First-principles data

formula	system	theory	remark	infrared intensity (per cell, field normal to the surface) [km/mol]
amorphous Si3N4 surface carrying 4.3 × 10¹⁴ NH2/cm² and 4.3 × 10¹⁴ NH/cm²	band of the rock of CH3 bonded to N (the 3rd highest in wavenumber of 4 such; 3 modes per cell) at the reacting site after the step N-H* + Hf(NMe2)4 → N-Hf(NMe2)3* + HNMe2, cell area 1.2 nm²	r²SCAN+rVV10	not checked against measurements; one small patch, and a learned potential made the glass; the product may have lower forms	0.6
α-cristobalite SiO2(101) with a single-silanol density of 4.9 nm⁻²	band of the Si-O stretch of O bonded to Si and Zr (mixed with the Zr-O stretch of O bonded to Si and Zr; one mode per cell) at the reacting site after the step Zr-O-H* + HfCl4 → Zr-O-HfCl3* + HCl (earlier: ZrCl4 binds at O-H and loses Cl as HCl, then H2O replaces the grafted group's Cl with OH, releasing HCl (three times)), cell area 1.6 nm²	DFT (PBEsol)	not checked against measurements; the product may have lower forms	280
hydroxylated m-HfO2(-111) (2.3 terminal OH and 2.3 μ-OH per nm²)	band of the Si-N stretch of N bonded to two C, Hf and Si (mixed with the symmetric Si-C stretch of CH3 bonded to Si; one mode per cell) at the reacting site after the step O-H* + SiMe2(NMe2)2 → O-SiMe2(NMe2)* + HNMe2, cell area 1.3 nm²	r²SCAN+rVV10	not checked against measurements; the product may have lower forms	12
Si(100)-(2×1), with one H on each dimer atom	band of the skeletal bend at CH bonded to two C (the higher in wavenumber of 2 such; one mode per cell) at the reacting site after the step Si-H* + CoCp2 → Si-C5H5* + CoH(C5H5), 1.2 nm² cell	DFT (PBEsol)	not checked against measurements; the product may have lower forms	0.1
bare Ru(0001) surface	band of the skeletal bend at C bonded to O, two Ru and W (mixed with the skeletal bend at C bonded to O and W; skeletal bend at W bonded to five C and four Ru; the highest in wavenumber of 3 such; one mode per cell) at the reacting site after the step W(CO)6 → W(CO)5* + CO*, cell area 1.0 nm²	DFT (PBEsol)	not checked against measurements; the product may have lower forms	23
amorphous InGaZnO4 surface model (OH coverage = 6.9 nm⁻²)	band of the O-H stretch of OH bonded to Ga (one mode per cell) at the reacting site after the step O-H* + O-ZnEt* → (O)2Zn* + C2H6 (earlier: ZnEt2 binds at O-H and loses Et as C2H6), cell area 1.2 nm²	rev-vdW-DF2	not checked against measurements; one small patch, and a learned potential made the glass; the product may have lower forms	2.3